Simulation summary

| Crystal | Symmetry | Functional | Result |
|---|---|---|---|
| La2Ni2S | R-3m | DFT-PBEsol | magnetic moment 0.0 μB per atom |
| Co6Ni5Te2 | P4mm | DFT (r2SCAN) | volume 13 Å³ per atom |